Sn2Cu2Ce (space group P4/nmm)
functional: r2SCAN
net spin moment: 0.00 Bohr magnetons per atom

Pb3As2 (space group R-3m)
functional: r2SCAN+rVV10
net spin moment: 0.00 Bohr magnetons per atom

BiIn2As (space group I-42d)
functional: r2SCAN+rVV10
net spin moment: 0.00 Bohr magnetons per atom

Zn3Hg8CuSe12 (space group P1)
functional: r2SCAN+rVV10
net spin moment: 0.00 Bohr magnetons per atom

Hf2Ru12P7 (space group P-6)
functional: r2SCAN
net spin moment: 0.00 Bohr magnetons per atom

Tl3Pt (space group P6322)
functional: r2SCAN
net spin moment: 0.00 Bohr magnetons per atom

Sn2PtLi2 (space group I41/amd)
functional: r2SCAN+rVV10
net spin moment: 0.00 Bohr magnetons per atom

Ag2CuGeSe4 (space group I-42m)
functional: r2SCAN+rVV10
net spin moment: 0.00 Bohr magnetons per atom